- boron phosphide (space group P63/mmc, hexagonal): PET-OMAD-S (machine-learned potential) energy relative to zinc blende 1144 meV atom⁻¹